First-principles data

With r2SCAN, we obtain for Ca$_{2}$Ru$_{3}$O$_{8}$ (space group R$\bar{3}$m) a compression modulus of 133 GPa.
Calculations on CoTiTaO$_{6}$ (space group P4$_{2}$nm) with r²SCAN+U yield a compression modulus of 243 GPa.
Calculations on RbTl2I3 (space group P-3m1) with r2SCAN yield a compression modulus of 16 GPa.
Calculations on RaTe (space group Pm$\bar{3}$m) with r²SCAN+rVV10 yield a compression modulus of 34 GPa.
Calculations on Cs8Na2In2OS7 (space group P1) with r²SCAN+rVV10 yield a compression modulus of 22 GPa.
Calculations on Ti$_{2}$Fe$_{3}$Al (space group P6$_{3}$/mmc) with r2SCAN yield a compression modulus of 140 GPa.
With r2SCAN, we obtain for Os$_{3}$As$_{2}$S$_{4}$ (space group P2$_{1}$/c) a compression modulus of 174 GPa.
With r2SCAN, we obtain for BaF2 (space group P4/nmm) a compression modulus of 58 GPa. Measurements on BaF2 (Fm-3m) find a bulk modulus of 56.4 GPa (300 K).